Simulation summary

Within DFT-LDA, a (11-20) slab of MnFe$_{2}$Ni (space group P3m1, No. 156) (thickness t = 6.1 Å) is found to have a density of electronic states g(E) within roughly 0.2 eV on either side of the Fermi level of 1.068 states/eV per atom, a spin polarization P close to the Fermi level of -55.16 % and a highest spin moment of any atom of 4.190 μB. Within r2SCAN-L, TaSnSe$_{2}$ (space group P-6m2, No. 187) is found to have a density of electronic states g(E) within roughly 0.2 eV on either side of the Fermi level of 0.415 states/eV per atom and a mean Fermi speed of 4.597 10⁵ m/s. AuCu$_{5}$ (space group P-62m, No. 189) was studied in HSEsol, where its density of electronic states g(E) within roughly 0.2 eV on either side of the Fermi level equals 0.238 states/eV per atom. Within HSE, a (100) slab of PdCuIn$_{4}$ (space group I422, No. 97) (thickness t = 13.2 Å) is found to have a density of electronic states g(E) within roughly 0.2 eV on either side of the Fermi level of 0.381 states/eV per atom. Within r2SCAN+rVV10, PdNiIn$_{2}$Bi (space group P3m1, No. 156) is found to have a density of electronic states g(E) within roughly 0.2 eV on either side of the Fermi level of 0.468 states/eV per atom. Within r2SCAN+SOC, the (10-10) surface of Mg6PtAg2 (space group P-3m1) (16.2 Å film) (remark: doubtful: the cells may differ in a second way, such as a distortion that only some of them made, so their differences needn't come from the stated change) is found to have a density of electronic states g(E) within roughly 0.2 eV on either side of the Fermi level of 0.395 states/eV per atom. Within vdW-DF-C09, a (100) slab of AgCu (space group P4/nmm, No. 129) (thickness t = 5.7 Å) is found to have a density of electronic states g(E) within roughly 0.2 eV on either side of the Fermi level of 0.313 states/eV per atom. Within GGA-PBEsol, an ultrathin sheet of Hf$_{2}$SiAsTe$_{2}$ (space group P-4m2, No. 115) (N = 2 layers) is found to have a density of electronic states g(E) within roughly 0.2 eV on either side of the Fermi level of 0.220 states/eV per atom. Within GGA-PBEsol, a thin film exposing the (110) face of MnRhTe (film thickness ~11 Å, plane indexed on the ordered lattice, Ni replacing the outermost Mn atoms) is found to have a density of electronic states g(E) within roughly 0.2 eV on either side of the Fermi level of 0.731 states/eV per atom, a spin polarization P close to the Fermi level of 23.04 % and a highest spin moment of any atom of 3.543 μB. Within BLYP, orthorhombic ruthenium diboride is found to have a density of electronic states g(E) within roughly 0.2 eV on either side of the Fermi level of 0.213 states/eV per atom. Within HSE, a (110) slab of Ti$_{4}$NiZn (space group P4/mmm, No. 123) (thickness t = 4.2 Å) is found to have a density of electronic states g(E) within roughly 0.2 eV on either side of the Fermi level of 0.730 states/eV per atom. Within MS0, a (100) slab of Mg$_{2}$Au$_{2}$Ag$_{3}$ (space group C2/m, No. 12) (thickness t = 4.4 Å) is found to have a density of electronic states g(E) within roughly 0.2 eV on either side of the Fermi level of 0.294 states/eV per atom.